DFT results

β1-NdMg<sub>3</sub> by r2SCAN => ħω_p (r²SCAN) 4.38 eV, r2SCAN resistivity of a square wire of width 8 nm at room temperature 36.4 uOhm cm, phonon contribution to the resistivity at 77 K (Ziman formula, r2SCAN meta-GGA) 3.50 uOhm cm, Drude relaxation time at room temperature (r2SCAN) 13.2 fs, temperature coefficient of resistivity (TCR) due to electron-phonon scattering at room temperature, calculated with r2SCAN 0.356 % per K, maximum-to-minimum directional resistivity ratio from the r²SCAN functional 1.00
rhombohedral Pd<sub>3</sub>Se<sub>2</sub> (R32) by r2SCAN => crystallographic density D<sub>x</sub> 8.38 g/cm³, energy above the lowest-energy combination of other phases 17 meV/atom, cohesion energy 3.78 eV/atom, total DOS at the Fermi energy 0.37 per eV per atom